DFT results

Task: estimate the DFT (r2SCAN) result for trigonal FeN2Nd (P3121, no. 152).
Answer: atomic volume 14.3 Å^3/atom

Task: estimate the r2SCAN+rVV10 result for tetragonal AlInLi2S4 (I-4, no. 82).
Answer: atomic volume 21.0 Å^3/atom

Q: What does DFT (r2SCAN) give for tetragonal Gd6Hg2N (P4/mmm, no. 123)?
A: The ΔHf is -0.61 eV per atom.

Task: estimate the DFT (r2SCAN) result for tetragonal FeSi3Ti4 (I4/mcm, no. 140) (spin-restricted).
Answer: atomic volume 14.2 Å^3/atom

Q: What does DFT (r2SCAN) give for rhombohedral FeMn2NiO6 (R3, no. 146)?
A: The net spin moment is 0.00 μB per atom.

Task: estimate the r2SCAN+U result for tetragonal MnO6Sr2W (I4/m, no. 87).
Answer: density ρ 6.54 g/cm^3 and energy relative to competing phases -38 meV/atom
Measurements on MnO6Sr2W (cubic, (NH4)3FeF6 type, Fm-3m) find a density of 6.59 g/cm³ (calculated from lattice constant).

Q: What does hybrid DFT (HSE06) give for TiPN3 (C2/c)?
A: The calculated band-gap energy is 1.66 eV.

Task: estimate the DFT (r2SCAN) result for tetragonal O3W (P4/nmm, no. 129).
Answer: ΔHf -2.30 eV per atom
In the lab, O3W (P21/c) shows a formation enthalpy of -201.45 kcal/mol, or -2.1839 eV/atom (298 K, yellow form).

Q: What does DFT (r2SCAN) give for FeVN2 (P63/mmc)?
A: The density ρ is 6.56 g/cm^3, the energy relative to competing phases is 93 meV/atom, the cohesive energy (E_coh) is 5.39 eV per atom and the electronic DOS g(EF) is 0.36 per eV per atom.

Task: estimate the hybrid DFT (HSE06) result for triclinic Ca4N4Ti (P-1, no. 2).
Answer: calculated Eg^dir 2.63 eV, density ρ 3.12 g/cm^3 and energy relative to competing phases -52 meV/atom

Q: What does DFT (r2SCAN) give for tetragonal B2FeV2 (P4/mbm, no. 127)?
A: The net spin moment is 0.00 μB per atom.

Q: What does DFT (r2SCAN) give for tetragonal As3Mg2Mn4 (P4/nmm, no. 129)?
A: The atomic volume is 16.9 Å^3/atom.

Task: estimate the r2SCANh result for Sr2ZnGe2OS6 (P-421m).
Answer: calculated band-gap energy 3.60 eV
In the lab, it shows a band gap of 3.0 eV (tetragonal).

Task: estimate the DFT (r2SCAN) result for monoclinic Co2FeNa3O6 (C2/m, no. 12).
Answer: highest magnetic moment on any atom 3.91 μB, magnetization 0.00 T and FM stabilisation energy against the most favourable competing order -1 meV per magnetic atom

Q: What does DFT (r2SCAN) give for cubic S4SbTl3 (I-43m, no. 217)?
A: The density ρ is 6.10 g/cm^3, the energy relative to competing phases is 24 meV/atom and the cohesive energy (E_coh) is 2.95 eV per atom.
Experiment gives S4SbTl3 (P1) a density of 6.45 g/cm³ (X-ray density, X-ray diffraction).

Q: What does HSEsol give for cubic GeTe (P213, no. 198)?
A: The net spin moment is 0.00 μB per atom.